| Compound | System | Functional | Remark | Result |
|---|---|---|---|---|
| non-crystalline SiO₂ with 4.1 surface OH groups per square nanometer | reaction C4H10O3P* + H2 → BuPO3H2 + H* at a full inhibitor layer of butylphosphonic acid (bound by BuPO3H2 + OH* → PC4H10O3* + H2O; 3.4 per nm²), slab cell with a surface area of 1.45 nm² | optB88-vdW//r2SCAN+rVV10 | r2SCAN+rVV10 missed its lab check on layers' densities and losses; one patch of a glass that a learned potential made; the slab has a lower form | barrier height measured from the adsorbed state 1.60 eV; E_TS − E(separated reactants) 1.42 eV; energy change of reaction from isolated reactants to adsorbed products 0.50 eV; reaction energy including product desorption, relative to the separated reactants 2.08 eV; reaction energy for desorption of the gaseous product 1.58 eV |
| Si(001)-(2×1)-H surface | reaction Si2H6(g) + H* → SiH3* + SiH4(g) (exchange with a surface group; the molecule's Si atom gives one of its own H atoms to the leaving group, and takes the surface's) at a surface Si atom, lateral cell area of 2.36 nm² | RPBE//r2SCAN+rVV10 | not checked against measurements | ΔE‡ (from the adsorbed state) 1.55 eV; saddle-point energy relative to the separated reactants 1.94 eV; reverse barrier from the adsorbed products 1.86 eV; overall activation energy, largest rise from any state to a later one, with desorption included 1.94 eV |